DFT results

Within DFT (LDA), ZrV2Te6 (space group C2/m) is found to have a magnetization M of 0.3 μB per atom.